DFT results

[r2SCAN] CoFe (space group Pm-3m): net magnetization = 2.42 μ_B/atom; vs experimental value: saturation moment per atom 2.42 μB (ordered alloy)
[LDA] Al3MnNi2, (110)-oriented film, about 8 Å thick, with indium in place of the outermost aluminum: net magnetization = 0.42 μ_B/atom